Computed values

r2SCAN run on VMnFeIn (space group F-43m) (remark: doubtful) finished: N(E) within ~0.2 eV of E_F = 0.717 states/eV per atom, average band velocity magnitude at E_F = 2.464 10⁵ m/s, spin polarization ratio near the Fermi energy = -31.50 %, largest local magnetic moment (spin contribution) = 3.625 Bohr magnetons
r2SCAN run on Nb6GaPt (space group Pm-3) finished: N(E) within ~0.2 eV of E_F = 1.411 states/eV per atom
PBEsol run on ordered Nb0.25Ta0.75B (space group Pmm2) finished: N(E) within ~0.2 eV of E_F = 0.211 states/eV per atom
EV93 run on Pd4CoNi4 (space group I4/mmm) finished: N(E) within ~0.2 eV of E_F = 1.227 states/eV per atom, spin polarization ratio near the Fermi energy = -78.07 %, largest local magnetic moment (spin contribution) = 2.033 Bohr magnetons